Simulation summary

bismuth antimonide(11-20) surface (R3m, #160), d_slab = 11.2 Å; PBE; mean nearest-neighbour (NN) spacing: 2.930 angstrom; film thickness (nucleus to nucleus): 8.680 angstrom; minimum distance between any two atoms: 2.833 angstrom
VFeCoAl(110) surface (F-43m, #216), d_slab = 5.9 Å; LDA; mean nearest-neighbour (NN) spacing: 2.354 angstrom; film thickness (nucleus to nucleus): 4.391 angstrom; minimum distance between any two atoms: 2.314 angstrom
ordered SnS1.8Se0.2 (Cm, #8), 2D form, 1 layer thick; PBE+D3(BJ); mean nearest-neighbour (NN) spacing: 2.588 angstrom; distance between the outermost atomic planes: 3.228 angstrom; a-axis length: 3.685 angstrom; cell parameter along the b axis: 31.82 angstrom
Mn2Ru3(001) surface (Immm, #71), d_slab = 13.3 Å; PBE (remark: not the ground state); mean nearest-neighbour (NN) spacing: 2.568 angstrom; film thickness (nucleus to nucleus): 11.69 angstrom; minimum distance between any two atoms: 2.526 angstrom
ordered In0.2Ga0.6Al0.2As(010) surface (Imm2, #44), d_slab = 8.1 Å; PBEsol; mean nearest-neighbour (NN) spacing: 2.459 angstrom; film thickness (nucleus to nucleus): 6.797 angstrom; minimum distance between any two atoms: 2.422 angstrom
Hf3CN2(001) surface (I4/mmm, #139), d_slab = 6.9 Å; PBE; mean nearest-neighbour (NN) spacing: 2.231 angstrom; film thickness (nucleus to nucleus): 4.718 angstrom; minimum distance between any two atoms: 2.176 angstrom
YAlO3, (11-20) film, about 11 Å thick (on the ordered crystal's own axes), with Se for the outermost O; PBE; mean nearest-neighbour (NN) spacing: 2.007 angstrom; distance between the outermost atomic planes: 11.57 angstrom; dNN between a substituted site and the rest of the film: 2.440 angstrom
iron monoboride(001) surface (Pnma, #62), d_slab = 5.9 Å; LDA; mean nearest-neighbour (NN) spacing: 1.872 angstrom; film thickness (nucleus to nucleus): 4.834 angstrom; minimum distance between any two atoms: 1.669 angstrom